CuInF6 [C2/m] / r2SCAN+rVV10 / B/G 1.92 / vl 4.39 km s⁻¹ / transverse speed of sound 2.43 km s⁻¹ / average elastic wave velocity vm 2.71 km s⁻¹ / Debye temperature θD 350 K / theoretical minimum κL 0.97 W/m-K
hexagonal intermetallic MnRhSn [P6_3/mmc] / r²SCAN (remark: metallic, and in good metals electrons carry most of the heat) / B/G 3.55 / vl 4.58 km s⁻¹ / transverse speed of sound 2.07 km s⁻¹ / average elastic wave velocity vm 2.34 km s⁻¹ / Debye temperature θD 272 K / theoretical minimum κL 0.75 W/m-K
hexagonal palladium bismuth antimonide (Pd6BiSb2) [P-62m] / r²SCAN (remark: metallic, and in good metals electrons carry most of the heat) / B/G 6.29 / vl 3.71 km s⁻¹ / transverse speed of sound 1.34 km s⁻¹ / average elastic wave velocity vm 1.53 km s⁻¹ / Debye temperature θD 174 K / theoretical minimum κL 0.52 W/m-K
tetragonal intermetallic CrNi2Pd [P4/mmm] / r²SCAN (remark: metallic, and in good metals electrons carry most of the heat) / B/G 2.00 / vl 5.62 km s⁻¹ / transverse speed of sound 3.08 km s⁻¹ / average elastic wave velocity vm 3.43 km s⁻¹ / Debye temperature θD 441 K / theoretical minimum κL 1.2 W/m-K
orthorhombic intermetallic La5ScZn6 [Immm] / r²SCAN (remark: metallic, and in good metals electrons carry most of the heat) / B/G 2.18 / vl 3.60 km s⁻¹ / transverse speed of sound 1.92 km s⁻¹ / average elastic wave velocity vm 2.15 km s⁻¹ / Debye temperature θD 219 K / theoretical minimum κL 0.49 W/m-K
monoclinic B12Na2Ni2O21 [C2/c] / r2SCAN+U / B/G 1.41 / vl 6.51 km s⁻¹ / transverse speed of sound 3.93 km s⁻¹ / average elastic wave velocity vm 4.34 km s⁻¹ / Debye temperature θD 604 K / theoretical minimum κL 1.7 W/m-K
orthorhombic scandium zirconium rhodium silicide (Sc2ZrRh3Si3) [Amm2] / r²SCAN (remark: metallic, and in good metals electrons carry most of the heat) / B/G 1.94 / vl 6.61 km s⁻¹ / transverse speed of sound 3.65 km s⁻¹ / average elastic wave velocity vm 4.07 km s⁻¹ / Debye temperature θD 483 K / theoretical minimum κL 1.2 W/m-K
tetragonal intermetallic Ti2FePdBi2 [I-42d] / r²SCAN / B/G 2.19 / vl 3.97 km s⁻¹ / transverse speed of sound 2.12 km s⁻¹ / average elastic wave velocity vm 2.36 km s⁻¹ / Debye temperature θD 259 K / theoretical minimum κL 0.62 W/m-K
orthorhombic BBa3PS7 [Pnma] / r2SCAN+rVV10 / B/G 2.08 / vl 4.06 km s⁻¹ / transverse speed of sound 2.20 km s⁻¹ / average elastic wave velocity vm 2.45 km s⁻¹ / Debye temperature θD 248 K / theoretical minimum κL 0.54 W/m-K
Cu2GaSe3 [Imm2] / r²SCAN (remark: metallic, and in good metals electrons carry most of the heat) / B/G 2.84 / vl 4.31 km s⁻¹ / transverse speed of sound 2.11 km s⁻¹ / average elastic wave velocity vm 2.37 km s⁻¹ / Debye temperature θD 255 K / theoretical minimum κL 0.62 W/m-K
Ba3Zn2In4 [C2/m] / r²SCAN (remark: metallic, and in good metals electrons carry most of the heat) / B/G 1.40 / vl 3.28 km s⁻¹ / transverse speed of sound 1.98 km s⁻¹ / average elastic wave velocity vm 2.19 km s⁻¹ / Debye temperature θD 207 K / theoretical minimum κL 0.41 W/m-K
monoclinic O4RuSb [P2_1/c] / r²SCAN / B/G 2.22 / vl 7.20 km s⁻¹ / transverse speed of sound 3.82 km s⁻¹ / average elastic wave velocity vm 4.27 km s⁻¹ / Debye temperature θD 567 K / theoretical minimum κL 1.6 W/m-K
tetragonal strontium nickel copper germanide (SrNiCuGe2) [I-4m2] / r²SCAN (remark: metallic, and in good metals electrons carry most of the heat) / B/G 2.00 / vl 4.54 km s⁻¹ / transverse speed of sound 2.49 km s⁻¹ / average elastic wave velocity vm 2.77 km s⁻¹ / Debye temperature θD 315 K / theoretical minimum κL 0.77 W/m-K
Ni2(O3)(SO4) [Pmn21] / r2SCAN+U / B/G 2.43 / vl 5.94 km s⁻¹ / transverse speed of sound 3.06 km s⁻¹ / average elastic wave velocity vm 3.43 km s⁻¹ / Debye temperature θD 468 K / theoretical minimum κL 1.4 W/m-K
tetragonal intermetallic Rh4IrGa5 [P4/mmm] / r²SCAN (remark: metallic, and in good metals electrons carry most of the heat) / B/G 2.88 / vl 5.22 km s⁻¹ / transverse speed of sound 2.54 km s⁻¹ / average elastic wave velocity vm 2.86 km s⁻¹ / Debye temperature θD 356 K / theoretical minimum κL 1.0 W/m-K
orthorhombic lanthanum iron ruthenium silicide (La2FeRuSi4) [Amm2] / r²SCAN (remark: metallic, and in good metals electrons carry most of the heat) / B/G 1.59 / vl 5.78 km s⁻¹ / transverse speed of sound 3.38 km s⁻¹ / average elastic wave velocity vm 3.75 km s⁻¹ / Debye temperature θD 420 K / theoretical minimum κL 0.99 W/m-K
orthorhombic AgCuIn2S8Sn2 [Imm2] / r²SCAN / B/G 2.61 / vl 4.77 km s⁻¹ / transverse speed of sound 2.40 km s⁻¹ / average elastic wave velocity vm 2.69 km s⁻¹ / Debye temperature θD 287 K / theoretical minimum κL 0.68 W/m-K
tetragonal holmium iron germanide (HoFe2Ge2) [I4/mmm] / r²SCAN (remark: metallic, and in good metals electrons carry most of the heat) / B/G 2.01 / vl 4.76 km s⁻¹ / transverse speed of sound 2.60 km s⁻¹ / average elastic wave velocity vm 2.90 km s⁻¹ / Debye temperature θD 339 K / theoretical minimum κL 0.86 W/m-K
K2Li(NH2)3 [P42/m] / r²SCAN / B/G 1.77 / vl 4.60 km s⁻¹ / transverse speed of sound 2.61 km s⁻¹ / average elastic wave velocity vm 2.90 km s⁻¹ / Debye temperature θD 384 K / theoretical minimum κL 1.1 W/m-K
orthorhombic intermetallic Ti5Cu [Cmmm] / r²SCAN (remark: metallic, and in good metals electrons carry most of the heat) / B/G 2.58 / vl 5.83 km s⁻¹ / transverse speed of sound 2.95 km s⁻¹ / average elastic wave velocity vm 3.30 km s⁻¹ / Debye temperature θD 387 K / theoretical minimum κL 1.0 W/m-K
tetragonal intermetallic HoMn4Al8 [I4/mmm] / r²SCAN (remark: metallic, and in good metals electrons carry most of the heat) / B/G 1.16 / vl 6.48 km s⁻¹ / transverse speed of sound 4.10 km s⁻¹ / average elastic wave velocity vm 4.51 km s⁻¹ / Debye temperature θD 540 K / theoretical minimum κL 1.3 W/m-K
monoclinic P2SbTe3Y6 [C2/m] / r2SCAN+rVV10 (remark: metallic, and in good metals electrons carry most of the heat) / B/G 1.57 / vl 4.88 km s⁻¹ / transverse speed of sound 2.87 km s⁻¹ / average elastic wave velocity vm 3.18 km s⁻¹ / Debye temperature θD 316 K / theoretical minimum κL 0.66 W/m-K
orthorhombic vanadium aluminum germanide (VAlGe) [Fdd2] / r²SCAN (remark: metallic, and in good metals electrons carry most of the heat) / B/G 1.25 / vl 6.55 km s⁻¹ / transverse speed of sound 4.07 km s⁻¹ / average elastic wave velocity vm 4.49 km s⁻¹ / Debye temperature θD 548 K / theoretical minimum κL 1.4 W/m-K
tetragonal intermetallic Ba2MgPd3Sn4 [P-4m2] / r²SCAN (remark: metallic, and in good metals electrons carry most of the heat) / B/G 2.63 / vl 3.71 km s⁻¹ / transverse speed of sound 1.86 km s⁻¹ / average elastic wave velocity vm 2.09 km s⁻¹ / Debye temperature θD 212 K / theoretical minimum κL 0.48 W/m-K